Calculated properties

| Compound | Symmetry | Case | Method | Calculated smallest direct gap [eV] |
|---|---|---|---|---|
| In3GaO6 | R3 | -2.4% uniaxial strain along [0001] | HSE06@PBE | 2.846 |